First-principles data

DFT-PBEsol run on Cl3K2Rb (#71), (010) face, 12.7-Å-thick slab finished: γ_surf = 0.12 J/m²
TM run on Ag13In2 (#2), (110) face, 7.8-Å-thick slab finished: WF = 4.22 eV
DFT (r2SCAN) run on Fe2GaSi (#123), As_{Si}, 1 out of 8 (remark: doubtful) finished: N(E) within ~0.4 eV of EF = 0.725 states/eV per atom, net spin magnetisation per cell = 0.000 μB, maximum site-projected spin moment = 0.000 μB, spin polarisation in the vicinity of the Fermi level = -9.30 %
hybrid DFT (HSE06) run on AlAs2Hf6 (#189), (10-10) face, 12.5-Å-thick slab finished: computed energy band gap = 0.00 eV
DFT-PBEsol run on CuInTe2 (#31) finished: E_form = -0.17 eV per atom; vs experimental value: CuInTe2 (I-42d): formation enthalpy -107.1 kJ/mol
DFT-PBEsol run on CuLaMg (#189), (10-10) face, 19.8-Å-thick slab finished: N(E) within ~0.2 eV of EF = 1.009 states/eV per atom
DFT-PBEsol run on Co6Ge6Li (#162), Al_{Ge} (site 3 of 3), 1 out of 18 finished: energy of substitution = 0.00 eV
DFT (r2SCAN) run on Ag3CuGe2S6 (#1) finished: orientationally averaged effective hole mass (harmonic average) = 0.531 m_e, Cu2GeS3–Ag2GeS3 mixing energy (Cc endmembers as reference) = 5.611 meV per atom
hybrid DFT (HSE06) run on hexagonal Si2Y, (10-11) face, 13.1-Å-thick slab finished: WF = 4.04 eV; vs experimental value: Si2Y (phase not stated): work function 3.48 eV (thermionic emission)
DFT (r2SCAN) run on rock-salt CTa, S_{C}, 1 out of 27 finished: energy of substitution = 1.42 eV
DFT (r2SCAN) run on Ag4Cu (#63), (100) face, 4.0-Å-thick slab finished: average nearest-neighbor distance ⟨dNN⟩ = 2.700 angstrom, height difference between the highest and lowest nuclei in the film = 3.019 angstrom, shortest interatomic distance = 2.588 angstrom
DFT (r2SCAN) run on Al3IrY2 (#194), Ca_{Y}, 1 out of 12 finished: cell parameter a = 5.519 angstrom, lattice constant c = 8.680 angstrom, average bond length at the dopant site (16 nearest neighbors) = 3.245 angstrom, lattice volume change on a per-atom basis = 0.086 %
r2SCAN+D3(BJ) run on Pt2SSeTe2 (#164) finished: cell parameter a = 3.860 angstrom, lattice constant c = 20.10 angstrom
MACE-MPA-0 (machine-learned potential) run on CoO6SeSr (#149), (11-20) face, 7.3-Å-thick slab finished: γ_surf = 0.73 J/m²
DFT (r2SCAN) run on Al2SSe2 (#109), neutral V_{S}, 30-atom supercell, referenced to the pure elements finished: energy of formation = 3.69 eV
hybrid DFT (HSE06) run on YNb2Ru3 (P4/mmm), (110) surface, 4.4 Å film finished: N(E) within ~0.2 eV of EF = 0.534 states/eV per atom